DFT results

Formula	Symmetry	Theory	Remark	Bulk modulus K [GPa]
SnAg2Te3	Cc, monoclinic	MACE-MPA-0 (machine-learned potential)	-	33
CdPb4STe4	R-3m, rhombohedral	DFT (PBEsol)	-	50
Zr2HfO	C2/c, monoclinic	MACE-MPA-0 (machine-learned potential)	-	147
Au2AgIn	I-4m2	DFT (PBEsol)	-	128
Ni3Cu4	C2/m	MEAM (force field)	-	151
V7Pt	I4/mmm	MEAM (force field)	-	172
Cs2MgBr2Cl2	I4/mmm	hybrid DFT (HSE06)	-	17
Mg5Se4Te	I-4m2	rVV10	-	43
In4MnMgSe7S	Cm, monoclinic	PET-OMat-S (machine-learned potential)	-	51
Ca4PoTe3	Pm-3m, cubic	hybrid DFT (HSE06)	doubtful: the differences between the cells may be largely numerical noise or rounding	39
Ba2LaAcO4I2	Amm2	DFT (r2SCAN)	-	36
Hf5Pd3	P4/mmm	DFT (PBEsol)	-	147
Sn2MnZr3Hf3	P-62m, hexagonal	MACE-MPA-0 (machine-learned potential)	-	99
MgHgPb2P4	I-4	DFT (r2SCAN)	-	56
LaAu2ZnAl	I-4m2	PET-OMAD-S (machine-learned potential)	-	92
MgHgZnTe3	Imm2	PET-OMat-S (machine-learned potential)	-	36